Compound; Symmetry; System; Theory; Remark; Result
adsorbed Zn cluster of size n = 6 on W(110); -; lowest heaped or upright form; r²SCAN+rVV10; -; "closest Zn···Zn contact within the cluster 2.45 Å; closest contact with a surface W atom 2.57 Å; cluster charge by Bader (QTAIM) partitioning -0.42 e; total Hirshfeld spin moment of the cluster 0.0 μ_B; cluster/support interaction energy with the isolated cluster kept at its adsorbed geometry (positive for attraction) 10.63 eV"
gas-phase electron-impact dissociative ionization e + RuF3(OH) → RuF3⁺ + OH + 2e; -; -; B2GP-PLYP-D3(BJ)//ωB97X-D3(BJ); "not checked against measurements; a ground state's spin is unsure"; Eth (thermochemical, 0 K) 13.34 eV
anatase TiO2; -; zinc in an interstitial position; r²SCAN with HSE06 band edges; "a lower state may be missing; a further charge may be stable"; "highest thermodynamically stable charge state 2 e; lowest stable net charge 0.00 e"
α-cristobalite SiO2(101) with 4.9 single silanols per nm²; -; "reaction O-Si(SiCl3)Cl2* + H2O → O-Si(SiCl3)Cl(OH)* + HCl (co-reactant's ligand exchange; following O-H* + Si2Cl6 → O-Si(SiCl3)Cl2* + HCl; the grafted Si is bonded to one O of the surface; SiCl3 = trichlorosilyl), 1.63 nm² cell"; transition-state theory on r²SCAN+rVV10; this method missed its lab check on barriers; "base-10 logarithm of the per-site rate (s⁻¹, per free site) of barrier crossing from the gas at 1 Torr and 100 °C 2.5; base-10 logarithm of the per-site rate (s⁻¹, per free site) of barrier crossing from the gas at 1 Torr and 200 °C 2.4; base-10 logarithm of the per-site rate (s⁻¹, per free site) of barrier crossing from the gas at 1 Torr and 300 °C 2.4; base-10 logarithm of the per-site rate (s⁻¹, per free site) of barrier crossing from the gas at 1 Torr and 400 °C 2.4; log10[k(100 °C)/s⁻¹], starting from the adsorbed state 4.9; log10[k(200 °C)/s⁻¹], starting from the adsorbed state 6.5"
polar orthorhombic (Pca21) ZrO2 with Ba on 3.12% of the cation sites and compensating vacancies on 1.56% of the O sites; -; clamped to the polar phase's (111) plane at +2% biaxial strain, in its own lowest orientation, one quasi-random Zr31BaO63 cell; LDA; not checked against measurements; "shortest pseudocubic lattice parameter 5.059 Å; bpc (apc ≤ bpc ≤ cpc) 5.086 Å; longest pseudocubic lattice constant 5.274 Å"
surface reaction MoOCl_ads → MoCl_ads + O_ads on single-crystal Mo(110); -; -; harmonic transition-state theory on optB88-vdW//rev-vdW-DF2; the same calculation in rev-vdW-DF2 missed its lab check on barriers; "log10 of the forward rate constant in s⁻¹ at 200 °C 7.7; log10 of the forward rate constant in s⁻¹ at 300 °C 8.6; log10 of the forward rate constant in s⁻¹ at 400 °C 9.2; log10 of the backward rate constant in site⁻¹ s⁻¹ at 300 °C and unit coverages 8.1"
H atom transfer from adsorbed CH2CH to the Si-terminated (112) surface of tetragonal MoSi2, leaving CH2C*; -; -; rev-vdW-DF2; "this method missed its lab check; the surface itself rearranges"; activation energy from the adsorbed reactant 1.01 eV
TaI5* + AlCl2* -> TaI4* + AlCl2I* on Al-terminated Al3Ta (110); -; -; r²SCAN+rVV10//rev-vdW-DF2; this method puts whole depositions too far uphill; reaction energy with each species adsorbed separately -1.62 eV
HfO2/SiO2/Si0.75Ge0.25(001) (channel strained to Si); -; "Si atom (bonded to 1 H at 1.49 Å, 1 O at 1.63 Å and 2 Ge at 2.36 Å; 0.4 Å into the Si0.75Ge0.25 from the Si0.75Ge0.25/SiO2 interface at the channel's lower face) in a stack"; HSE06 ΔSCF; "atoms' shifts narrowly missed their lab check; one small model of the interface; the alloy is an ordered stand-in; the frozen core made Si's shifts 12% too large in test molecules"; Si 2p CLS vs. mean BE inside Si0.75Ge0.25 1.06 eV
gas-phase reaction Al(N(CH3)2)2(iPr-amd) → Al(CH3CH(CH3)NC(CH2)NCH(CH3)CH3)(N(CH3)2) + HN(CH3)2; -; iPr-amd: N,N'-diisopropylacetamidinate; RPBE//PBE0-D3(BJ); "the same calculation in ωB97M-V missed its lab check on main-group barriers; the saddle lies below the separated products"; ΔH‡(298 K), single step 174.4 kJ/mol
CoCp2 adsorbed on Si(100)-(2×1), with one Cl on each dimer atom; -; coverage 0.85 per nm², intact; RPBE-D3//r²SCAN+rVV10; "not checked against measurements; the gap nearly closes, so it's sensitive to the cell and method"; electronic adsorption energy ΔE_ads, exothermic negative -0.89 eV
amorphous form of Ga2O3; -; Ga atom (bonded to 4 O at 1.79 to 1.89 Å), defect-free, quenched sample 2; HSE06 on r²SCAN geometries; "such values missed their lab check; a learned potential made the glass; the sign means little, as η is near 1"; ⁷¹Ga NMR quadrupolar coupling parameter C_Q 14.7 MHz
amorphous form of In2O3; -; "O atom (bonded to 3 In; 3.24 Å from the defect) at an O vacancy holding two H (charge 0; as two H on metals; the missing O was bonded to 4 In; nearest metals In at 2.0 Å, In at 2.1 Å, In at 2.9 Å, In at 3.2 Å and In at 3.6 Å)"; LAK on r²SCAN geometries; "such values missed their lab check; a learned potential made the glass; the structure isn't a minimum in HSE06"; NQCC C_Q for ¹⁷O 5.27 MHz
unsupported c-HfO2(111) film (P-43m, 4 cation layers); -; bare, held to its symmetry; r²SCAN+rVV10; "not checked against measurements; keeps its phase only while its symmetry is held"; "mean bond length of oxygen with 3 cation neighbours on the face of lower vacuum level E_vac 2.21 Å; average Bader charge of O bonded to 3 cations at the surface with the lower vacuum level -1.35 e; mean bond length of oxygen with 4 cation neighbours on the face of lower vacuum level E_vac 2.18 Å; average Bader charge of O bonded to 4 cations at the surface with the lower vacuum level -1.34 e"
cuprite Cu2O; -; arsenic dopant on an oxygen site, with the pure elements as reservoirs; HSE; not checked against measurements; "formation energy for EF in the middle of the band gap 3.25 eV; favoured charge state with the Fermi energy at the middle of the band gap -1 e; formation energy in the +1 charge state with the Fermi level at the valence band maximum 3.46 eV; formation energy in the 0 charge state with the Fermi level at the valence band maximum 3.70 eV; formation energy in the -1 charge state with the Fermi level at the valence band maximum 4.26 eV"
amorphous In-Ga-Zn oxide (In:Ga:Zn = 2:1:3); -; "Zn atom (neighbours O at 1.91, 1.94, 2.00 and 2.03 Å; nearest metal Ga at 2.90 Å; 2.27 Å from the defect) at an O vacancy (charge +2; the missing O was bonded to 1 In and 2 Zn; nearest metals Zn at 2.2 Å, Zn at 2.3 Å, In at 2.4 Å, Zn at 3.1 Å and In at 3.1 Å)"; LAK on r²SCAN geometries; "such values missed their lab check; a learned potential made the glass"; "⁶⁷Zn quadrupolar coupling constant C_Q 36.0 MHz; ηQ 0.47"
Al3Sc; Pm-3m; Ni on Al's site; PBEsol on r²SCAN geometries; not checked against measurements; solution energy of Ni relative to bulk Ni and bulk Al -0.25 eV
α-GaN; -; boron dopant on a gallium site, charge 0, C3v symmetry; PBEsol at r²SCAN's lattice; -; interatomic distance d_B–N from the defect B, averaged over 4 adjacent N atoms 1.662 Å
interstitial F in amorphous InGaZnO4 of low density (5.53 g/cm³); -; at a site where it rests at charge -1 as a fluoride ion, with F bonded to Zn at 2.02 Å, In at 2.31 Å, Fermi level at the conduction band minimum, against ½F2; DD-PBE0; "a learned potential made the glass; not checked against measurements; one site in one model"; formation energy at charge -1 -4.43 eV
pair of neutral Si and Mo atoms in vacuum; -; lowest electronic state found, spin-unrestricted; scalar-relativistic MP2; "less sure, as one determinant describes the pair poorly; unlike r2SCAN's"; net number of unpaired spins at a separation of 1.3 Å 0.00
Σ61 (954)[-111] symmetric tilt grain boundary in bcc Ta; -; -; r²SCAN; "not checked against measurements; may depend on the cell's size"; work of separation per unit area 4.93 J m-2
NbAl3; I4/mmm; interstitial O, most stable site, O next to 5 Al and 1 Nb, O taken from H2O with release of H2; r²SCAN; not checked against measurements; "E_sol (no ZPE) 0.92 eV; ZPE-corrected solution energy 0.67 eV"
monoclinic ZrO2; #14; rhenium dopant on a zirconium site, in its lowest form at each charge; HSE; "the supercell may bias an open shell's anisotropy; not checked against measurements"; "thermodynamic transition level ε(+1/0) relative to the valence band maximum at a hydrostatic volumetric strain of -1.5% 3.097 eV; thermodynamic transition level ε(+1/0) relative to the valence band maximum at a hydrostatic volumetric strain of +1.5% 2.918 eV; thermodynamic transition level ε(+1/0) relative to the valence band maximum under -2% biaxial strain in the (001) plane 3.134 eV; thermodynamic transition level ε(+1/0) relative to the valence band maximum under +2% biaxial strain in the (001) plane 2.951 eV; defect level E(+1/0) − Ev, uniaxially stressed along [100] to -1% strain 3.055 eV; defect level E(+1/0) − Ev, uniaxially stressed along [100] to +1% strain 2.946 eV"
Al(C2H5)3I on Al-terminated θ-CuAl2(001); -; -; RPBE//rev-vdW-DF2; the same calculation in rev-vdW-DF2 missed its lab check; formation energy referenced to solid Al and gas-phase CH4, HI and H2 3.52 eV
magnesium-doped TiO2 in the rutile phase (1 Mg replacing Ti, 1 Mg interstitial, 8-f.u. cell); -; lowest arrangement found, stress-free, space group P1, the ideal rutile cell's axes a ≤ b; GGA-PBEsol; "the same calculation in r2SCAN+rVV10 missed its lab check; undoped rutile TiO2 comes out much too soft"; "frequency of the soft mode polarized along a 166 cm⁻¹; soft-mode frequency (E ∥ b) 166 cm⁻¹; c-axis soft-mode frequency 143 cm⁻¹; fraction of the a-axis ionic permittivity due to the soft mode 0.15; ratio of the soft-mode dielectric strength to the ionic permittivity along b 0.20; fractional soft-mode contribution to ε_ion along c 0.34"
adsorbate-free Si(001)-(2×1); -; "reaction PH3(g) → PH2* + H* (dissociative adsorption; PH2 goes to the Si atom and H to the C atom) at the two atoms of one dimer (bare Si and bare C), 2.36 nm² cell"; rev-vdW-DF2//r²SCAN+rVV10; r2SCAN+rVV10 missed its lab check on barriers; "transition-state energy relative to the separated reactants -0.17 eV; backward reaction barrier 2.10 eV"
bare Ru(0001); -; reaction Ti(NMe2)4 → Ti(NMe2)3* + NMe2* (dissociative adsorption), 1.01 nm² cell; RPBE//r²SCAN+rVV10; not checked against measurements; "reactant adsorption energy (negative if bound) 0.55 eV; reaction energy relative to the separated reactants 1.15 eV; E_rxn at the most stable site found (product vs. separated reactants) 0.21 eV"
the rock-salt TiN(001) / bcc Mo(110) junction; -; listed from the bottom up, matched at 5:7 surface cells, strained by up to 2.6%, each crystal's close-packed rows turned from the last one's by 9°; r²SCAN + Landauer transport; "this method missed its lab check on sharp joins of pure metals; an idealized interface"; "ASR (area-specific resistance) 1.01 fΩ m²; avg. electron reflectance as seen from the bottom TiN side 52.4 %; 1 − T̄ for electrons incident from the upper Mo (T̄ = mean transmission probability) 55.9 %; specific Landauer conductance (per unit area) 0.5349 ×10¹⁵ S/m²"
wurtzite AlN; P63mc; Y on Al's site next to a vacancy of Al, in the lowest form on its migration path; r²SCAN; "a rival form or path lies close; not checked against measurements"; "lowest of the three principal elastic dipole components, charge -3, Fermi level pinned to the VBM (positive = lattice dilation) -11.5 eV; intermediate principal value of the elastic dipole tensor (positive = expansive) for charge state -3, Fermi level at the VBM 41.5 eV; maximum principal elastic dipole, charge -3, EF − E_VBM = 0 (positive for expansion) 43.3 eV"
D022 HfGa3; I4/mmm; -; r²SCAN + Boltzmann transport with electron-phonon scattering; "this method missed its lab check on Hall coefficients for a constant mean free path; the functionals disagree on the Hall coefficient's sign"; "weak-field ordinary Hall coefficient at 295 K with the magnetic field along the a axis -0.191 ×10⁻¹⁰ m³/C; ordinary weak-field Hall coefficient at 295 K with the field along the c axis (negative for electron-like carriers) 1.05 ×10⁻¹⁰ m³/C; direction-averaged ordinary low-field Hall coefficient RH at 295 K (negative for electrons) 0.224 ×10⁻¹⁰ m³/C; 295 K Hall mobility calculated from directional means (phonon scattering only) 2.0 cm²/Vs"
thermal atomic layer deposition of TiSi2 on the Si-terminated (111) surface of C54-TiSi2 by sequential exposure to Ti(CH3)Cl3, SiCl4 and H2; -; doses: 10 Pa for 2 s then 100 Pa for 10 s then 100 Pa for 10 s, with 5 s purges; a mean-field microkinetic model on rev-vdW-DF2 (worse than guessing on published processes); "this model missed its lab check; the model has no sink for the precursor's carbon, so any that stays limits growth; saturation is unsure, as dense layers rebuild the surface; no growth of TiSi2, with solid C favoured; that may be false, as this functional puts deposition too far uphill; not yet steady"; "net growth per cycle of silicon at a deposition temperature of 300 °C -0.045 atoms/nm²; net growth per cycle of titanium at a deposition temperature of 300 °C -0.023 atoms/nm²; net growth per cycle of silicon at a deposition temperature of 400 °C 0.00 atoms/nm²; net growth per cycle of titanium at a deposition temperature of 400 °C -0.015 atoms/nm²"
non-crystalline In-Ga oxide of metal composition In:Ga = 1:1; -; "Ga atom (bonded to 5 O; 3.06 Å from the defect) at an O vacancy holding one H (charge +1; as H on metal; the missing O was bonded to 3 In and 1 Ga; nearest metals Ga at 1.9 Å, In at 2.2 Å, In at 2.5 Å, In at 2.8 Å and In at 3.2 Å)"; HSE06 on r²SCAN geometries; "such values missed their lab check; a learned potential made the glass"; ⁷¹Ga NMR quadrupolar coupling parameter C_Q 17.4 MHz